Computed values

At the HSE06 level, β-CdP2 (P43212) shows a net moment of 0.0 μB per atom.